compound  case  method  remark  isotropic ¹⁷⁷Hf hyperfine coupling a [MHz]  axial ¹⁷⁷Hf hyperfine coupling b (A∥ = a + 2b) [MHz]
monoclinic HfO2  tungsten-scandium pair (W_Hf–Sc_Hf), charge 0, spin 1/2, about C1 symmetry, nucleus: Hf with 7 O at 2.04 to 2.23 Å, 3.42 Å from the atom with the most spin  r2SCAN on HSE06 geometries  hardly checked against measurements for such a metal; the isotropic part lacks core polarization  25.2  0.85